Calculated properties

At the DFT-PBEsol level, Al5N3PAs (space group R3m, no. 160) (under an applied pressure of 10 GPa) shows a cell volume per atom of 12.8 Å^3/atom.